Calculated properties

alpha-AlF₃ (R3̄c), manganese interstitial defect (Mnᵢ); DD-RSH-CAM (remark: the guest may have taken a host atom's site); minimum Mn–F interatomic distance in charge state +5: 1.73 Å; minimum Mn–F interatomic distance in charge state +4: 1.73 Å; minimum Mn–F interatomic distance in charge state +3: 1.76 Å